Q: What does GGA-PBEsol give for Zn2CdTe3 in Cmc21, orthorhombic?
A: The speed of sound (shear waves, polycrystal) is 1.841 km s⁻¹ and the ΘD (elastic) is 197.8 K.

Task: estimate the r²SCAN result for KTlCdSnSe4 in I222, orthorhombic.
Answer: speed of sound (shear waves, polycrystal) 1.553 km s⁻¹ and ΘD (elastic) 167.9 K

Q: What does r²SCAN give for Tl2YBiS4 in P2/m, monoclinic?
A: The speed of sound (shear waves, polycrystal) is 2.006 km s⁻¹ and the ΘD (elastic) is 222.1 K.

Q: What does r²SCAN give for UNi2P2O10 in P-1, triclinic?
A: The speed of sound (shear waves, polycrystal) is 2.890 km s⁻¹ and the ΘD (elastic) is 416.6 K.

Task: estimate the GGA-PBEsol result for ScPdGa in P63/mmc, hexagonal.
Answer: speed of sound (shear waves, polycrystal) 2.651 km s⁻¹ and ΘD (elastic) 345.4 K

Task: estimate the GGA-PBEsol result for Ga2AlP3 in C222, orthorhombic.
Answer: speed of sound (shear waves, polycrystal) 3.764 km s⁻¹ and ΘD (elastic) 456.8 K

Q: What does r²SCAN give for PbI2 in Pnma, orthorhombic?
A: The speed of sound (shear waves, polycrystal) is 0.859 km s⁻¹ and the ΘD (elastic) is 80.20 K.
Experimentally, PbI2 (CdI2 type, P-3m1) has a transverse speed of sound of 1.03 km/s (298 K, Hill average of single-crystal elastic constants, Brillouin scattering) and a Debye temperature of 99.4 K (298 K, from elastic constants, Hill average of single-crystal elastic constants, Brillouin scattering).

Task: estimate the MACE-MPA-0 (machine-learned potential) result for MnCo2Ni9 in I4/mmm (I4/mmm order with 67% unlike pairs).
Answer: speed of sound (shear waves, polycrystal) 3.430 km s⁻¹ and ΘD (elastic) 510.0 K